DFT results

With HSE, we obtain for a $\mathrm{V_{Al}}$-$\mathrm{Hf_{Al}}$ pair in theta-Al$_{2}$O$_{3}$ (charge -1, spin 1/2, on the Al site with 4 O at a mean 1.77 Å and the Al site with 6 O at a mean 1.93 Å, about Cs symmetry, nucleus: Al with 4 O at 1.75 to 1.79 Å, 4.33 Å from the atom with the most spin, mean of 2 alike) (remark: the isotropic part lacks core polarization) an a$_{iso}$(²⁷Al) of 0.77 MHz and a ²⁷Al anisotropic hyperfine constant b (A∥ = a + 2b) of 0.36 MHz.
With ωB97M-V//r2SCAN+rVV10, we obtain for aniline adsorbed on β-Si3N4(0001) with 6.0 Cl and 6.0 NH per nm² (molecular adsorbate, areal density 0.67 nm⁻²) (remark: not checked against measurements) an adsorbate binding energy E$_{b}$ (more negative = stronger binding) of -0.45 eV.
With RPBE//rev-vdW-DF2, we obtain for the reaction Ir(C2H4)2(acac)* → Ir(CH3C(O)CC(CH3)O)(C2H4)2* + H* on Ir(211) precovered with 7.7 NH per nm² (1.82 nm² cell, acac: acetylacetonate) (remark: the barrier may be far too high, as the path may not begin at the reactant's lowest pose; it binds differently on the clean surface) an E$_{TS}$(covered) − E$_{TS}$(clean), both relative to the gas phase of 3.52 eV.
With HSE06 on r2SCAN geometries, we obtain for an O atom (bonded to 4 Zn; 3.47 Å from the defect) at an O vacancy (charge 0; the missing O was bonded to 1 In and 3 Zn; nearest metals In at 1.5 Å, Zn at 1.9 Å, Zn at 2.2 Å, Zn at 2.9 Å and Zn at 3.3 Å) in amorphous In-Zn oxide (In:Zn = 1:1) (remark: such values missed their lab check; a learned potential made the glass) a ¹⁷O quadrupolar coupling constant C_Q of 2.51 MHz.
Calculations on a $\mathrm{Sc_{Hf}}$-$\mathrm{C_{O}}$ pair in monoclinic HfO$_{2}$ (charge 0, spin 1/2, on the O site with 3 Hf at a mean 2.08 Å, about C1 symmetry, nucleus: Sc with 6 O at 2.11 to 2.22 Å and 1 C at 2.29 Å, part of the defect, 2.29 Å from the atom with the most spin) with PBEsol on HSE06 geometries yield a spin-up minus spin-down electron count in the atom's Voronoi cell of 0.011 electrons.
Calculations on an O atom (bonded to 4 In; 2.90 Å from the defect) at two interstitial H from a split H2 (charge 0; as one H on metal and a hydroxyl; the metals nearest to either H are In at 1.9 Å, In at 2.0 Å, In at 2.5 Å, In at 2.6 Å and In at 2.7 Å) in amorphous In-Ga-Zn oxide (In:Ga:Zn = 10:1:1) with r²SCAN (remark: not checked against measurements; a learned potential made the glass; with the core hole its sign may differ) yield an initial-state ΔBE(O 1s) vs. the O mean in the defect-free film of 0.40 eV and a defect-induced initial-state shift in the O 1s binding energy of the same atom of 0.08 eV.
Calculations on the band of the O-H stretch of weakly hydrogen-bonded OH bonded to Si (the lower in wavenumber of 2 such; one mode per cell) at the reacting site before the step O-H* + Ru(EtCp)(dmpd) → O-Ru(EtCp)* + Hdmpd (dmpd = 2,4-dimethylpentadienyl) on α-cristobalite SiO2(101) with 4.9 single silanols per nm² (1.6 nm² cell) with r2SCAN+rVV10 yield a mean internuclear distance r of the bonds taking part in the stretch of 0.968 Å, a Cartesian interatomic force constant along the bond of 47.1 eV/Å² and a d(H···O) of 2.30 Å.
Calculations on an added lanthanum atom in amorphous SiOₓ at x = 1.75 (+1 charge state, average over supercells) with DD-PBE0 on r2SCAN geometries (remark: not checked against measurements; the glass is a bond-switching model; a lower path may be missing) yield a diffusion barrier for 10 Å of travel starting at the global-minimum site of 3.09 eV.
Calculations on $\mathrm{Ba_{Ga}}$ in monoclinic Ga$_{2}$O$_{3}$ (Ga(tet) site, q = -1, N$_{defect}$ = 1e20 cm^-3, T = 300 K, BTE-RTA, no scattering by free carriers) with PBEsol (partly with r2SCAN force constants) + T-matrix and Boltzmann transport (remark: the same calculation in r2SCAN missed its lab check on dopants that give free carriers; the defect's scattering is probably a little low) yield a phonon frequency f_50 at 50% of the accumulated κ$_{ph}$ of 2.3 THz and a phonon mean free path at 50% cumulative thermal conductivity of 26 nm.
Calculations on a $\mathrm{Y_{Zr}}$-$\mathrm{Cl_{O}}$ pair in m-ZrO$_{2}$ (charge 0, on the O site with 3 Zr at 2.05 to 2.16 Å, atom: Zr with 6 O at 2.05 to 2.28 Å and 1 Cl at 2.44 Å, 2.4 Å from the defect) with r²SCAN yield a net Bader charge on Zr in the ground state of 2.60 e and a shift in the QTAIM atomic charge of Zr from its value in the defect-free crystal of -0.06 e.
Calculations on a $\mathrm{Si_{Ga}}$-$\mathrm{Mg_{Ga}}$ pair in zinc-blende GaAs (charge 0, Cs symmetry, local vibrational mode: the 6th highest of 6, mainly a stretch of As-Mg) with r²SCAN yield a mode kinetic energy fraction on the defect Mg of 0.73, a fractional contribution to the kinetic energy of the mode from one arsenic atom located 2.35 Å from the defect silicon of 0.16, a fractional contribution to the kinetic energy of the mode from one arsenic atom located 2.53 Å from the defect magnesium of 0.02, a fraction of the mode's kinetic energy on an As atom 2.52 Å from the defect's Mg (larger fraction of 2 such atoms) of 0.02, a fraction of the mode's kinetic energy on an As atom 2.52 Å from the defect's Mg (smaller fraction of 2 such atoms) of 0.02 and an angle between ⟨111⟩ and the displacement of the defect Mg atom of 2 deg.
With harmonic transition-state theory on RPBE//rev-vdW-DF2, we obtain for the reaction Ru(acac)2(CO)2* + O* → Ru(CH3C(O)CHC(CH2)O)(acac)(CO)2* + OH* on Ru(0001) precovered with 5.0 O per nm² (1.59 nm² cell, acac: acetylacetonate) (remark: may be too fast, as any rise to the separated fragments isn't counted) a log10 of the site-normalized forward rate constant in s⁻¹ at unit coverages, 200 °C of 5.4, a log10 of the site-normalized forward rate constant in s⁻¹ at unit coverages, 300 °C of 6.7 and a log10 of the site-normalized forward rate constant in s⁻¹ at unit coverages, 400 °C of 7.7.